DFT results

[GGA-PBEsol] CuTa2O6 (Imm2): largest on-site spin moment = 0.577 Bohr magnetons
[HSE06] Ag4Te11SI4 (P1), close pair: a-axis length = 10.39 Å, b = 10.14 Å, cell length c = 16.23 Å, shortest S–S distance = 2.057 Å
[GGA-PBEsol] TiRu2Ni3Al4, (110) film, about 8 Å thick, with Si for the outermost Al: average nearest-neighbour interatomic distance = 2.433 Å, thickness between the outermost atoms = 6.647 Å, nearest-neighbour distance from a substitution site to the rest of the slab = 2.332 Å
[GGA-PBEsol] Pt2Co4NiIr3Al10 (Cm): ΔHf = -0.8 eV per atom